1. C9H12N2O4 (#9): r2SCAN r2SCAN-calculated gap in the absence of spin-orbit effects 4.88 eV
2. PtSr2O4 (#55): r2SCAN r2SCAN-calculated gap in the absence of spin-orbit effects 1.14 eV
3. ordered BaZr0.25Ti0.75O3 (#107): r2SCAN r2SCAN-calculated gap in the absence of spin-orbit effects 2.47 eV
4. RhRbF4 (#140): r2SCAN r2SCAN-calculated gap in the absence of spin-orbit effects 1.04 eV
5. NbOF3 (niobium oxytrifluoride) (#113): r2SCAN r2SCAN-calculated gap in the absence of spin-orbit effects 4.44 eV
6. Zn2MgCs2Se4 (#12): r2SCAN r2SCAN-calculated gap in the absence of spin-orbit effects 2.83 eV
7. C7H6N4O2 (#14): r2SCAN r2SCAN-calculated gap in the absence of spin-orbit effects 2.49 eV
8. LaAs3O9 (Cmcm): r2SCAN r2SCAN-calculated gap in the absence of spin-orbit effects 1.80 eV
9. Cs2SbH (#62): r2SCAN r2SCAN-calculated gap in the absence of spin-orbit effects 1.39 eV
10. PtCoAgO4 (#74): r2SCAN r2SCAN-calculated gap in the absence of spin-orbit effects 1.17 eV
11. MgGeBr4 (#12): r2SCAN r2SCAN-calculated gap in the absence of spin-orbit effects 2.86 eV
12. Pd4TiZr2Sb4 (#121): r2SCAN r2SCAN-calculated gap in the absence of spin-orbit effects 0.65 eV
13. alpha-sodium hydroxide (#63): r2SCAN r2SCAN-calculated gap in the absence of spin-orbit effects 3.79 eV
14. C10H6BrNO2 (#2): r2SCAN r2SCAN-calculated gap in the absence of spin-orbit effects 1.82 eV
15. CrSrLi2N3 (#61): r2SCAN r2SCAN-calculated gap in the absence of spin-orbit effects 1.20 eV
16. KCdPS4 (P21/m): r2SCAN r2SCAN-calculated gap in the absence of spin-orbit effects 2.46 eV
17. GaRbP4O12 (#12): r2SCAN r2SCAN-calculated gap in the absence of spin-orbit effects 5.71 eV
18. C9H10BrIO (P-1): r2SCAN r2SCAN-calculated gap in the absence of spin-orbit effects 2.79 eV
19. SrP2TeO8 (#14): r2SCAN r2SCAN-calculated gap in the absence of spin-orbit effects 4.81 eV
20. SrSeO3 (strontium selenite) (#62): r2SCAN r2SCAN-calculated gap in the absence of spin-orbit effects 4.40 eV
21. AgSbO7Se2 (#63): r2SCAN r2SCAN-calculated gap in the absence of spin-orbit effects 2.20 eV
22. Bi4Ti3O12 (bismuth titanate) (#7): r2SCAN r2SCAN-calculated gap in the absence of spin-orbit effects 2.78 eV [lab value: Bi4Ti3O12 (phase not stated): band gap 3.1 eV]
23. C9H6S2 (#2): r2SCAN r2SCAN-calculated gap in the absence of spin-orbit effects 1.83 eV
24. C18H10Cl2N4O4 (#2): r2SCAN r2SCAN-calculated gap in the absence of spin-orbit effects 3.17 eV